Within PET-MAD-S 1.6 (machine-learned potential), a substitutional Bi impurity at the Sb site in In3GaAs2Sb2 (Pmm2) (1 in 8) is found to have a substitution energy of 0.41 eV.